Calculated properties

r²SCAN predicts that orthorhombic Cs₂V₂Bi₂O₇ [Imm2] has a highest spin moment of any atom of 1.790 Bohr magnetons.